Cs<sub>4</sub>BaF<sub>6</sub> in R-3c by DFT (r2SCAN) -> conduction-band effective mass parallel to the ab plane 0.49 m₀, electron effective mass along c 0.57 m₀
HfTaMoO<sub>6</sub> in P-31c by r2SCAN+U -> conduction-band effective mass parallel to the ab plane 1.2 m₀, electron effective mass along c 1.3 m₀